Computed values

r2SCAN+rVV10 gives the reaction SiH3Cl(g) → SiH2Cl* + H* (dissociative adsorption; SiH2Cl goes to the Ge atom and H to the Si atom) at the two atoms of one dimer (bare Si and bare Ge) on 2×1 reconstruction of the clean Si(001) surface (2.36 nm² cell) a d(Si–Ge) at the TS (bond formed) of 2.63 Å, a d(H–Si) at the TS (bond formed) of 1.57 Å, a d(Si–H) at the TS (bond cleaved) of 1.81 Å and a lower bound on the imaginary frequency of the transition state of 128 cm-1.